Simulation summary

## V at the Σ5 (210)[001] symmetric tilt grain boundary in fcc Cu, substituting on the most compressed Cu site, one solute atom per 0.86 nm²
DFT-r2SCAN results
remark: this method missed its lab check
segregation energy from a substitutional site in bulk Cu (negative if bound): 0.03 eV

## Mg at the coincidence interface of Cu(001) with TiN(001), substituting on the most compressed Cu site, one solute atom per 0.83 nm², matched at 13:9 surface cells, rotated by 33.7°, TiN strained by 1.5% and 1.5%
DFT-r2SCAN results
remark: not checked against measurements; an idealized interface, with no sites tried inside the TiN
segregation energy from a substitutional site in bulk Cu (negative if bound): -0.17 eV

## Mn at the coincidence interface of Cu(111) with two sheets of 2H-MoS2, solute on an Cu site, 3.1 Å from the interface, 1.04 nm²/solute, 19:12 matched surface cells, rotated 6.6°, MoS₂ strained by -0.2%/-0.2%
r2SCAN+rVV10 results
remark: not checked against measurements; an idealized interface, with no sites tried inside the MoS2
segregation energy from a substitutional site in bulk Cu (negative if bound): -0.05 eV

## Ir dopant at the coincident-lattice interphase boundary between Cu(111) and body-centred cubic Ta(110), most compressed Cu site substituted, 0.78 nm² of interface per solute atom, supercell of 14:10 surface unit cells, rotated 10.2°, strain on Ta 3.1% and -2.7%
DFT-r2SCAN results
remark: not checked against measurements; an idealized interface, with no sites tried inside the Ta
segregation energy from a substitutional site in bulk Cu (negative if bound): 0.11 eV

## interfacial Si at coincident Cu(111)/Ti(0001), one impurity atom per 0.66 nm², near-coincidence match of 4:3 surface cells, in-plane rotation 30°, misfit accommodated by straining the titanium -0.6% and -0.6%
RPBE results
remark: not checked against measurements; an idealized interface, with no sites tried inside the Ti
segregation energy from a substitutional site in bulk Cu (negative if bound) (most stable site): -0.36 eV

## Pt at the coincidence-lattice interface between Cu(111) and Si-terminated 3C-SiC(111), solute on an Cu site, 1.0 Å from the interface, 0.72 nm²/solute, 13:9 matched surface cells, rotated 13.9°, SiC strained by -1.4%/-1.4%
DFT-r2SCAN results
remark: not checked against measurements; an idealized interface, with no sites tried inside the SiC
segregation energy from a substitutional site in bulk Cu (negative if bound): -0.24 eV

## interfacial Ru in the Cu(111)/Al₂O₃(0001) coincidence interface (alpha polymorph of Al₂O₃, O-terminated), most compressed Cu site, solute density 1/0.72 nm⁻², coincidence cell 13:4, twist 13.9°, ε(Al₂O₃) = -4.2%, -4.2%
DFT-r2SCAN results
remark: not checked against measurements; an idealized interface, with no sites tried inside the Al2O3; the host has moments that may be an artifact
segregation energy from a substitutional site in bulk Cu (negative if bound): -0.84 eV

## Ar at the coincidence interface of Cu(111) with β-Si3N4(0001), one solute atom per 0.50 nm², matched at 9:1 surface cells, rotated by 0°, Si3N4 strained by -0.3% and -0.3%
DFT-r2SCAN results
remark: not checked against measurements; an idealized interface, with no sites tried inside the Si3N4
segregation energy from a substitutional site in bulk Cu (negative if bound) (most stable site): -2.28 eV

## Hf at the Cu(111)/TaN(0001) coincidence interface with N-terminated WC-type TaN, interfacial solute density of one atom per 0.66 nm², 4:3 surface cells in coincidence at 30°, TaN side strained by -0.6% and -0.6%
DFT-PBEsol results
remark: not checked against measurements; an idealized interface, with no sites tried inside the TaN; may depend strongly on the coverage; the two sides sheared, so it depends on the coverage
segregation energy from a substitutional site in bulk Cu (negative if bound) (most stable site): -2.96 eV

## Cu(111)/double-layer graphene coincidence interface containing Pt, one solute atom per 0.66 nm², matched at 12:13 surface cells, rotated by 16.1°, graphene strained by -1.5% and -1.5%
r2SCAN+rVV10 results
remark: not checked against measurements; an idealized interface, with no sites tried inside the graphene
segregation energy from a substitutional site in bulk Cu (negative if bound) (most stable site): -0.19 eV